Simulation summary

Task: estimate the LDA result for Cu3VSe2S2 [Cmm2].
Answer: mixing energy relative to Cu$_3$VS$_4$ and Cu$_3$VSe$_4$ in the P$\bar{4}$3m structure -3.616 meV atom⁻¹